Computed values

monoclinic hafnium oxide, substitutional tellurium on the oxygen site, charge -1, spin 1/2, on the O site with 3 Hf at a mean 2.08 Å, about C1 symmetry, nucleus: Hf with 6 O at 2.10 to 2.24 Å and 1 Te at 2.58 Å, with the most spin; DD-PBE0 on HSE06 geometries (remark: hardly checked against measurements for such a metal; the orbital term is left out, and may be large; the isotropic part lacks core polarization); isotropic ¹⁷⁷Hf hyperfine coupling a: -23.3 MHz; axial ¹⁷⁷Hf hyperfine coupling b (A∥ = a + 2b): -7.60 MHz
ordered Hf₀.₅Zr₀.₅O₂ in Pc, complex formed by substitutional tungsten on the hafnium site and a hafnium vacancy, polar orthorhombic phase, Hf and Zr in alternate (001) planes, charge -1, spin 1/2, about C1 symmetry, nucleus: Hf with 7 O at 2.02 to 2.29 Å, 3.26 Å from the atom with the most spin; DD-PBE0 on HSE06 geometries (remark: this charge is never the stable one; the isotropic part lacks core polarization); isotropic ¹⁷⁷Hf hyperfine coupling a: -2.73 MHz; axial ¹⁷⁷Hf hyperfine coupling b (A∥ = a + 2b): -0.12 MHz